DFT-PBEsol run on HfLi (P4/nmm) finished: V/N = 20.6 Å³/atom